First-principles data

r2SCAN ΔSCF on HSE06 geometries predicts that a Si atom (bonded to 1 F at 1.58 Å and 3 O at 1.60 to 1.62 Å; bonded to the added F; 2.5 Å into the amorphous SiO2 from the interface) at an O vacancy with added 2 F (charge 0; 0.4 Å into the amorphous SiO2 from the interface) in a stack of SiO2 film on the Si(001) substrate in model 2 (remark: atoms' shifts narrowly missed their lab check; one small model of the interface; the frozen core made Si's shifts 12% too large in test molecules; includes this model's interface dipole) has a Si 2p CLS vs. the average BE inside defect-free Si of 4.32 eV.